DFT results

Task: estimate the r2SCANh result for BiInO4 (P2/c).
Answer: E_f -1.3 eV/atom

Task: estimate the r²SCAN result for Fe₇Ga₃ (C2/m).
Answer: density ρ 8.06 g/cc, energy relative to competing phases 18 meV atom⁻¹, cohesive energy (E_coh) 4.22 eV/atom and DOS(EF) 0.42 per eV per atom

Task: estimate the r2SCAN+rVV10 result for zinc aluminate spinel(110) (Fd3̄m).
Answer: ionisation potential from a semi-local functional 6.83 eV and depth of the conduction band minimum below the vacuum level in semilocal DFT 2.06 eV

Task: estimate the r²SCAN result for PbTi(BO₃)₂ (R3̄).
Answer: magnetic moment per atom 0.0 μ_B/atom

Q: What does r2SCAN+rVV10 give for Mg₄Pd₅Sb₄ (R3m)?
A: The E_f is -0.6 eV/atom.

Task: estimate the r²SCAN result for α-MgPd₃.
Answer: density ρ 9.39 g/cc, energy relative to competing phases -9 meV atom⁻¹, cohesive energy (E_coh) 3.97 eV/atom and DOS(EF) 0.94 per eV per atom

Q: What does r2SCAN, against HSE06's band edges give for a Ge dopant on a Se site in chalcopyrite CuBSe₂ (I4̄2d)?
A: The acceptor level above the VBM is 1.14 eV and the deepest defect level measured from the nearest band edge is 1.14 eV.

Q: What does r2SCAN+rVV10 give for Cd₄Te₃Se(103) (I4̄2m)?
A: The surface energy per unit area is 0.5 J/m².

Task: estimate the r²SCAN result for MgTi4N5 (Immm).
Answer: density ρ 4.99 g/cc, energy relative to competing phases 7 meV atom⁻¹, cohesive energy (E_coh) 6.24 eV/atom and DOS(EF) 0.30 per eV per atom

Task: estimate the r²SCAN result for Cu₃₃Ag₇(010) (P1).
Answer: surface energy per unit area 1.5 J/m²

Q: What does r²SCAN give for Au₈Sc₇NbS₁₆ (C2/m)?
A: The E_f is -1.3 eV/atom.

Q: What does r²SCAN give for interstitial N in EuMgPd (Pnma)?
A: The binding energy Eb of one inserted N atom is 0.78 eV, the volume occupied by a single inserted N atom is 2.5 Å³ and the Δμ_tot of the cell upon incorporation of a single N atom is -0.34 Bohr magnetons.

Q: What does r²SCAN give for the (110) surface of CuAu6Zn2 (P42/mnm)?
A: The surface energy per unit area is 1.0 J/m².

Task: estimate the band alignment in G0W0 (on r2SCAN's bands) result for Sr₅Bi₃N(100) (I4/mcm).
Answer: ionization energy (G0W0) 3.49 eV and G0W0 electron affinity 2.44 eV

Task: estimate the r²SCAN result for Gd2BeSi3 (Fmmm).
Answer: B0 99 GPa

Q: What does r2SCAN+rVV10 give for NbVP (Pnma)?
A: The E_f is -1.0 eV/atom.

Q: What does HSE give for SmAgO₂ (R3̄m)?
A: The atomic volume is 18 Å3/atom.

Q: What does r²SCAN give for petedunnite (CaZnSi2O6) (C2/c)?
A: The density ρ is 3.85 g/cc, the energy relative to competing phases is 10 meV atom⁻¹ and the cohesive energy (E_coh) is 5.87 eV/atom.

Task: estimate the r²SCAN result for interstitial Na in monoclinic Ga2S3 (Cc).
Answer: volume occupied by a single inserted Na atom 43.5 Å³ and Δμ_tot of the cell upon incorporation of a single Na atom 0.00 Bohr magnetons

Q: What does r2SCANh give for Ag40PbSi7O32 (Cm)?
A: The magnetic moment per atom is 0.0 μ_B/atom.

Q: What does r²SCAN give for Hf₅Si₄(100) (P4₁2₁2)?
A: The surface energy per unit area is 2.1 J/m².

Task: estimate the r2SCAN+rVV10 result for Cu₂HgGeTe₃Se (Cm).
Answer: atomic volume 27 Å3/atom

Q: What does r²SCAN give for TiCoPt (I4mm)?
A: The E_f is -0.6 eV/atom.

Q: What does RPA, on RPBE's structures give for AlZr₃N₂(0001) (P6₃/mmc)?
A: The CO adsorption energy E_ads calculated within the random-phase approximation (RPA) is -3.12 eV.

Q: What does r2SCAN+rVV10 give for calcium indium sulfide (Pnma)?
A: The minimum swap energy ΔE_swap over pairs of unlike atoms is 1.58 eV.

Task: estimate the r²SCAN result for zircon-type NbBO₄.
Answer: B0 279 GPa

Q: What does r2SCAN+rVV10 give for Rb2Cu2SnTe4 (Ibam)?
A: The magnetic moment per atom is 0.0 μ_B/atom.

Task: estimate the r²SCAN result for lead hafnate (I4/m).
Answer: magnetic moment per atom 0.0 μ_B/atom

Q: What does r2SCAN+U give for FeTiTaO₆ (P4₂nm)?
A: The shear modulus is 109 GPa and the Young's modulus (Y) is 281 GPa.

Q: What does HSE give for Ge₄Te₃Se (R3m)?
A: The calculated direct band gap is 0.48 eV and the calculated band gap in the presence of spin-orbit coupling is 0.42 eV.

Q: What does HSE give for MgZn₂S₃ (Cmc2₁)?
A: The calculated direct band gap is 3.78 eV, the density ρ is 3.33 g/cc and the energy relative to competing phases is 11 meV atom⁻¹.

Q: What does r2SCAN+rVV10 give for Ge₃Te₂Se (P3̄m1)?
A: The atomic volume is 25 Å3/atom.